Computed values

MgZn2SbS4 in I-42m, #121 by hybrid DFT (HSE06) -> density of states N(E) averaged over approximately EF ± 0.2 eV 0.666 states/eV per atom
Zr2CSi in Pmn21, #31 by MS1 -> density of states N(E) averaged over approximately EF ± 0.2 eV 0.439 states/eV per atom
Ba3MgO in Pm-3m, #221 by HISS -> density of states N(E) averaged over approximately EF ± 0.2 eV 0.763 states/eV per atom
V5In in Cmmm, #65, constrained to the V5Al lattice by DFT (PBEsol) -> density of states N(E) averaged over approximately EF ± 0.2 eV 0.804 states/eV per atom, Drude plasma energy ħω_p averaged over directions 3.589 eV, ⟨ρλ⟩ (orientational average) 11.90 10⁻¹⁶ Ω m²
SnCdSeTe in Pmc21, #26, constrained to the SnGeSeTe lattice by SCAN+rVV10 -> density of states N(E) averaged over approximately EF ± 0.2 eV 0.122 states/eV per atom
Ta4CuAg2 in Cmmm, #65 by hybrid DFT (HSE06) -> density of states N(E) averaged over approximately EF ± 0.2 eV 0.587 states/eV per atom, VRH shear modulus G 75.91 GPa, isotropic Young's modulus in the Voigt–Reuss–Hill (VRH) scheme 200.3 GPa, Poisson's ratio from the Hill-averaged bulk and shear moduli 0.319, longitudinal acoustic velocity (polycrystalline average) 4.497 km s⁻¹, transverse elastic wave velocity in the polycrystal 2.317 km s⁻¹
Y4SbS3 in I4/mmm, #139 by DFT (PBEsol) (remark: doubtful: the average over energy may be far from the value at the Fermi level itself, and can even change the other way) -> density of states N(E) averaged over approximately EF ± 0.2 eV 0.429 states/eV per atom
TaMo5Rh2 in P-4m2, #115, constrained to the TaV5Rh2 lattice by hybrid DFT (HSE06) -> density of states N(E) averaged over approximately EF ± 0.2 eV 0.829 states/eV per atom
Ta2Li in P21/m by DFT (PBEsol) -> density of states N(E) averaged over approximately EF ± 0.2 eV 1.052 states/eV per atom, VRH shear modulus G 28.31 GPa, isotropic Young's modulus in the Voigt–Reuss–Hill (VRH) scheme 75.96 GPa, Poisson's ratio from the Hill-averaged bulk and shear moduli 0.342, longitudinal acoustic velocity (polycrystalline average) 3.166 km s⁻¹, transverse elastic wave velocity in the polycrystal 1.553 km s⁻¹
HfGaGe in Imma, #74 by SG4 (remark: doubtful: it relaxed to a cell whose proportions differ from the given one's by over 8%) -> density of states N(E) averaged over approximately EF ± 0.2 eV 0.554 states/eV per atom
RhSn2 in Fm-3m, #225, -2% isotropic strain within the (001) plane by N12 -> density of states N(E) averaged over approximately EF ± 0.2 eV 0.372 states/eV per atom, Fermi-surface average of vF 8.386 10⁵ m/s, E(ε) − E(0) 7.986 meV per atom, direction-averaged in-plane stress σip (positive for tension) -3.114 GPa
Sc2PBi in P63/mmc, #194, +1.5% isotropic strain within the (11-20) plane by hybrid DFT (HSE06) -> density of states N(E) averaged over approximately EF ± 0.2 eV 0.305 states/eV per atom, E(ε) − E(0) 4.185 meV per atom, direction-averaged in-plane stress σip (positive for tension) 1.931 GPa
Ta2WNi in P4/mmm, #123 by DFT (r2SCAN) -> density of states N(E) averaged over approximately EF ± 0.2 eV 0.892 states/eV per atom, Fermi-surface average of vF 3.308 10⁵ m/s
MoCr8 in I4/mmm, #139 by DFT (PBEsol) -> density of states N(E) averaged over approximately EF ± 0.2 eV 0.687 states/eV per atom, VRH shear modulus G 128.0 GPa, isotropic Young's modulus in the Voigt–Reuss–Hill (VRH) scheme 333.0 GPa, elastic tensor component C11 514.2 GPa, elastic tensor component C12 159.2 GPa, elastic tensor component C13 161.2 GPa
Ru4NiAu in P4/mmm, #123 by WC -> density of states N(E) averaged over approximately EF ± 0.2 eV 1.234 states/eV per atom, spin polarisation near the Fermi level -2.49 %, largest local spin magnetic moment μ_spin 0.198 μ_B
CV2 in P-3m1, #164, uniaxial [11-20] strain of +2.4%, laterally clamped by DFT (r2SCAN) -> density of states N(E) averaged over approximately EF ± 0.2 eV 0.431 states/eV per atom, Fermi-surface average of vF 2.314 10⁵ m/s, E(ε) − E(0) 8.675 meV per atom, σ_uniaxial (tensile > 0) 10.43 GPa